First-principles data

Formula	System	Functional	Remark	Result
the reaction cyclo[C(CH2CH3)(SiH2)CHCHCHCH]* → (EtCp)* + SiH2* on Si-terminated CoSi2(111)	-	harmonic transition-state theory on rev-vdW-DF2	this method missed its lab check on barriers	log₁₀ of the forward rate constant kf (s⁻¹) at 200 °C 8.4; log₁₀ of the forward rate constant kf (s⁻¹) at 300 °C 9.2; log₁₀ of the forward rate constant kf (s⁻¹) at 400 °C 9.8; log10 kb (s⁻¹ per site, unit coverages) at 300 °C 4.9
HfCl₄ adsorbate on a fluorinated m-ZrO₂(1̄11) slab, 18.0 F atoms/nm²	coverage 0.75 × 10¹⁴ cm⁻², molecular state	r2SCAN+rVV10	the surface is metastable, as it has a lower form; a bond of the surface opens	shortest interfacial Cl-Zr bond, adsorbate Cl to substrate Zr 2.58 angstrom; shortest interfacial Hf-F bond, adsorbate Hf to substrate F 2.15 angstrom; largest adsorption-induced change in Hf-Cl bond length 0.373 angstrom
gas-phase dissociative ionization e⁻ + InMe(dmp) → In(dmp) + CH3⁺ + 2 e⁻	dmp: 3-dimethylaminopropyl	PBE0-D3(BJ)//ωB97X-D3(BJ)	not checked against measurements	reaction threshold energy from thermochemistry at 0 K 11.25 eV
neutral Sr atom interacting with a neutral Nb atom in vacuum	vs. Ecm, classical scattering on the repulsive part of V(r), lowest state found	scalar-relativistic MP2	not checked against measurements; less sure, as one determinant describes the pair poorly	diffusion cross section at 100 eV 4.90 Å²; diffusion cross section at 300 eV 3.10 Å²; diffusion cross section at 1000 eV 1.66 Å²; diffusion cross section at 3000 eV 0.858 Å²
amorphous InGaZnO_x (In/Ga/Zn molar ratio 1/1/4)	Zn atom (neighbours O at 1.91, 1.96 and 2.02 Å; H at 1.65 Å; nearest metal Zn at 3.01 Å; 1.65 Å from the defect) at an O vacancy holding two H (charge 0; as two H on metals; the missing O was bonded to 4 Zn; nearest metals Zn at 1.9 Å, Zn at 2.0 Å, Zn at 2.1 Å, Zn at 2.1 Å and Zn at 3.7 Å)	r2SCAN ΔSCF	not checked against measurements; a learned potential made the glass; includes a lasting rearrangement of the glass	Zn 2p XPS binding energy shift vs. the mean over Zn atoms in the defect-free film -0.18 eV
polar dissociation of an isolated TaF(NH₂) molecule to Ta(NH₂)⁺ and F⁻ by electron impact	-	B2GP-PLYP-D3(BJ)//ωB97X-D3(BJ)	not checked against measurements; a ground state's spin is unsure; spin-contaminated	reaction threshold energy from thermochemistry at 0 K 10.07 eV
gaseous CH2OMe	name: methoxymethyl radical	binary-encounter-Bethe (BEB) theory on Hartree-Fock orbitals with an ωB97M-V threshold	not checked against measurements	electron impact energy at maximum σ_ion 82 eV
Gd-substituted Ga₀.₇₅Sc₀.₂₅N in the layered hexagonal phase, kept flat, with Gd at 12.5% cation-site occupancy	relaxed lattice parameters and positions (zero stress), one Ga₃₀Sc₁₂Gd₆N₄₈ SQS, no configurational averaging	LDA	not checked against measurements	a 3.478 angstrom; c-axis length 4.591 angstrom
β-Si₃N₄(0001) with 6.0 NH₂ and 6.0 NH per nm², in which F has replaced 2.0 NH₂ per nm²	1.50 nm^2 surface supercell	rev-vdW-DF2//r2SCAN+rVV10	-	surface-modification-induced change in vacuum level relative to the electrostatic potential at the slab center 0.54 eV
gaseous PdBr⁺	triplet, cation of: palladium monobromide	ωB97X-D3(BJ)	-	q_Hirshfeld(Pd) 0.79 e; q_Hirshfeld(Br) 0.21 e; spin population (Hirshfeld) of the palladium atom 1.06; spin population (Hirshfeld) of the bromine atom 0.94
SiO₂/relaxed Si₀.₅Ge₀.₅(001)	mean line of the regular Si atoms inside the amorphous SiO2 in a stack	HSE06 ΔSCF	one small model of the interface; the alloy is an ordered stand-in; the frozen core made Si's shifts 12% too large in test molecules; includes this model's interface dipole	Si 2p XPS peak shift toward higher binding energy from the average position inside the Si₀.₅Ge₀.₅ 4.15 eV
wurtzite Al0.75Sc0.25N with Hf on 6.25% of the cation sites and compensating vacancies on 2.08% of the cation sites	(0001) film at +1% biaxial strain, one quasi-random Al32Sc12Hf3N48 cell	r2SCAN+rVV10	-	Al effective coordination number 4.0; average first-shell bond length of Al 1.909 angstrom; Sc effective coordination number 4.1; average first-shell bond length of Sc 2.098 angstrom; Hf effective coordination number 4.5; average first-shell bond length of Hf 2.093 angstrom
the gas-phase ion-pair formation e⁻ + Si(CH2SiMe3)F3 → Si(CH2SiMe3)F2⁺ (rearranged) + F⁻ + e⁻	-	r2SCAN-D4//ωB97X-D3(BJ)	not checked against measurements	reaction threshold energy from thermochemistry at 0 K 9.21 eV
[Pb(OH)₃]⁻ in aqueous solution	three-coordinate pyramidal, singlet	B3LYP-D4/C-PCM with 12 explicit outer waters	-	mean Pb–O(hydroxo) distance 2.302 angstrom; mean number of solute–H···OH₂ hydrogen bonds to the outer waters 2; average hydrogen-bond number ⟨NHB⟩ (donor: outer waters, acceptor: solute) 5.5
out-diffusion of O at the tetragonal MoSi₂(112) surface with Si termination	1.2 × 10¹⁴ O atoms/cm², migration from the most favorable site 2.15–4.3 Å deep to the most favorable one no deeper than 2.15 Å	r2SCAN+rVV10 on rescaled rev-vdW-DF2 geometries	not checked against measurements	overall activation energy (no ZPE) 0.31 eV
vacancy-compensated Mg-doped Pca2₁ HfO₂, Mg on 3.12% of cation sites and vacancies on 1.56% of O sites	film orientation (001), biaxial strain -1%, one Hf₃₁MgO₆₃ SQS, switching path: uniform, via tetragonal	HSE06 on r2SCAN+rVV10 geometries	not checked against measurements	polarization reversal barrier 66.9 meV per formula unit
amorphous HfO₂ with 6.7×10¹⁴ OH/cm²	dichlorobis(cyclopentadienyl)hafnium adsorbed on a full inhibitor layer of acetic acid (bound by AcOH + OH* → C2H3O2* + H2O; 6.7 per nm²), simulation cell cross-section 1.19 nm²	HSE06-D3(BJ)//r2SCAN+rVV10	not checked against measurements; one patch of a glass that a learned potential made	E_ads of the molecule (negative = bound) -0.98 eV
hydrogen adatom layer on the CoAl(110) surface exposing both aluminum and cobalt	cell cross-section 0.91 nm^2	r2SCAN+rVV10//rev-vdW-DF2	not checked against measurements; the slab's lower magnetic state isn't used	average formation energy per adsorbate with respect to H₂ gas, 1.1 adsorbates/nm² -0.85 eV; average formation energy per adsorbate with respect to H₂ gas, 4.4 adsorbates/nm² -0.86 eV; average formation energy per adsorbate with respect to H₂ gas, 6.6 adsorbates/nm² -0.82 eV; average formation energy per adsorbate with respect to H₂ gas, 8.8 adsorbates/nm² -0.80 eV; average formation energy per adsorbate with respect to H₂ gas, 13.2 adsorbates/nm² -0.68 eV; average formation energy per adsorbate with respect to H₂ gas, 15.4 adsorbates/nm² -0.64 eV
amorphous In-Ga-Zn oxide (In:Ga:Zn = 1:1:2)	O atom (bonded to 2 In and 1 Zn; 3.10 Å from the defect) at an O vacancy holding one H (charge -1; as H on metal; the missing O was bonded to 1 Ga and 2 Zn; nearest metals Zn at 1.6 Å, Zn at 1.9 Å, Ga at 2.0 Å, Zn at 2.9 Å and Ga at 3.3 Å)	r2SCAN	such values missed their lab check; a learned potential made the glass; it may ionize in a larger cell; metals trap two of the electrons, and in HSE06 such forms are almost never as stable as charge +1	C_Q(¹⁷O) 3.22 MHz; quadrupole asymmetry parameter η 0.50
sinoite (Si₂N₂O)	V_N–Al_Si center, charge +1, spin 1/2, about C1 symmetry, nucleus: Si with 1 O at 1.62 Å and 3 N at 1.71 to 1.75 Å, 2.89 Å from the atom with the most spin	HSE06	this charge is never the stable one; not fully relaxed; the isotropic part lacks core polarization	A_iso(²⁹Si) -13.1 MHz; anisotropic part b of the silicon-29 hyperfine interaction (where A∥ = a + 2b) -1.30 MHz
gas-phase dissociative ionization e⁻ + GeMe(OH)2 → Ge(OH)2 + CH3⁺ + 2 e⁻	-	B2GP-PLYP-D3(BJ)//ωB97X-D3(BJ)	not checked against measurements	reaction threshold energy from thermochemistry at 0 K 10.73 eV
clean AlN(101̄0) surface	reaction Ge (adatom) + Al (top layer) → Ge (top layer) + Al (adatom) (an adatom's exchange into the top layer), periodic surface cell, 1.23 nm²	RPBE//r2SCAN+rVV10	not checked against measurements	reaction energy, E(products) − E(reactants) 1.22 eV
β-SiC	Fe_Si center, defect density 1e20 cm-3, -1 charge state, 5 unpaired spins, electron-phonon scattering not included	HSE06 (partly with r2SCAN force constants) + T-matrix and Boltzmann transport	the same calculation in r2SCAN missed its lab check on dopants that give free carriers; the defect's scattering is probably a little low; leaves out scattering by the defect's spin or reorientation	mean phonon-defect scattering rate at 2 THz (force-constant perturbation only) 0.067 ns⁻¹; mean phonon-defect scattering rate at 3 THz (force-constant perturbation only) 0.34 ns⁻¹; mean phonon-defect scattering rate at 4 THz (force-constant perturbation only) 1.1 ns⁻¹; mean phonon-defect scattering rate at 6 THz (force-constant perturbation only) 9.2 ns⁻¹; mean phonon-defect scattering rate at 8 THz (force-constant perturbation only) 68 ns⁻¹; mean phonon-defect scattering rate at 12 THz (force-constant perturbation only) 47 ns⁻¹
InGaZnO₄ in the amorphous phase	O atom (bonded to 1 In, 1 Ga and 2 Zn; 2.98 Å from the defect) at an O vacancy holding one H (charge -1; as H on metal; the missing O was bonded to 1 In and 3 Zn; nearest metals Zn at 1.7 Å, Zn at 1.9 Å, Zn at 2.6 Å, In at 3.1 Å and Ga at 3.3 Å)	HSE06 on r2SCAN geometries	such values missed their lab check; a learned potential made the glass; metals trap two of the electrons, and in HSE06 such forms are almost never as stable as charge +1	C_Q(¹⁷O) 2.96 MHz
Ti–ligand bond breaking in Ti(CH₃CH(CH₃)O)(NH)* to produce Ti(NH)* + CH₃CH(CH₃)O* on the N/Ti-terminated TiN(100) slab	-	RPBE//rev-vdW-DF2	this method puts whole depositions too far uphill	reaction energy E_rxn, non-interacting separate adsorbates 1.46 eV
bare Cu(111) vs. methylated amorphous SiO₂ standing in for SiOCH, σ(Si-CH₃) = 2.8 nm⁻², σ(OH) = 1.4 nm⁻²	initial uptake of bis(ethylcyclopentadienyl)ruthenium after the inhibitor pyridine (100 Pa; a full layer wherever it stays), p_precursor = 10 Pa	transition-state theory on rev-vdW-DF2//r2SCAN+rVV10 (no better than guessing on published processes)	this method missed its lab check on sticking probabilities; first steps on ideal surfaces, not a film's selectivity; one patch of a glass that a learned potential made; the limits are for a further step that takes 1 s or no time; the slab may have a lower form; this approach missed its lab check on selectivity; uptake on Cu(111) is rough; uptake on SiOCH may be too high	lower limit of log10 of the uptake-rate ratio Cu(111)/SiOCH at 150 °C 12.1; lower limit of log10 of the uptake-rate ratio Cu(111)/SiOCH at 250 °C 11.2; lower limit of log10 of the uptake-rate ratio Cu(111)/SiOCH at 350 °C 8.9; upper limit of log10 of the uptake rate on Cu(111) over that on SiOCH at 150 °C 17.2; upper limit of log10 of the uptake rate on Cu(111) over that on SiOCH at 250 °C 13.0; upper limit of log10 of the uptake rate on Cu(111) over that on SiOCH at 350 °C 10.4
Ge-I	Fᵢ–V_Ge center, at the measured lattice, charge -2, spin 1/2, about C1 symmetry, nucleus: Ge with 4 Ge at 2.46 to 2.52 Å, 2.52 Å from the atom with the most spin	PBEsol on HSE06 geometries	probably depends on the cell's size; sensitive to the k-mesh	integrated spin magnetization in the atom's Voronoi volume 0.048 electrons
Cu₂O(100) with a bridging OH density of 5.6 nm⁻², as a model of the native oxide on Cu	reaction O-H* + Si(nPr)(OMe)3 → O-Si(nPr)(OMe)2* + MeOH (Si(nPr)(OMe)3 = trimethoxy(propyl)silane), cell footprint 1.43 nm², gas pressure set to 10 Pa	transition-state theory on r2SCAN+rVV10	this method missed its lab check on sticking probabilities	Arrhenius activation energy at 250 °C, relative to the adsorbed state 0.97 eV; log10 of the forward prefactor in s⁻¹ at 250 °C, with the adsorbed state as the initial state 10.6; common logarithm of the forward reaction rate coefficient (per second, from the adsorbed state) at 250 °C 1.3; log10(k_rev/s⁻¹) at 250 °C -1.3; log10 of the reactive sticking probability at 250 °C -8.1
interfacial H at coincident Mo(001)/TiN(001)	interfacial solute density of one atom per 0.79 nm², 8:9 surface cells in coincidence at 45°, TiN side strained by -0.7% and -0.7%	RPBE	the same calculation in r2SCAN missed its lab check; an idealized interface, with no sites tried inside the TiN	Rice-Wang change in cleavage work per impurity atom (negative when embrittling), impurity left on the Mo side of the cleaved interface -0.61 eV
a-GaZnO (Ga:Zn = 5:1)	Zn atom (bonded to 4 O; 2.46 Å from the defect) at an O vacancy (charge 0; the missing O was bonded to 2 Ga and 1 Zn; nearest metals Ga at 1.6 Å, Ga at 1.8 Å, Zn at 2.5 Å, Ga at 3.0 Å and Ga at 3.3 Å)	r2SCAN	not checked against measurements; a learned potential made the glass; with the core hole its sign may differ	Zn 1s XPS binding energy shift (initial-state approximation) referenced to the mean of all Zn sites in the defect-free film 0.61 eV; initial-state ΔBE(Zn 1s) vs. the same atom without the defect 0.46 eV
gaseous Ga(OMe)3	name: trimethoxogallium	CCSD(T)//ωB97X-D3(BJ)	not checked against measurements	vertical ionization potential 10.33 eV; adiabatic ionization energy (AIE) including structural rearrangement of the cation 8.96 eV; AEA 0.67 eV; negative-ion vertical detachment energy 1.91 eV
gaseous CoCl(CO)	name: carbonylchlorocobalt	r2SCAN-D4//ωB97X-D3(BJ)	not checked against measurements; the double hybrid and the other functionals disagree	electron affinity (vertical) 1.68 eV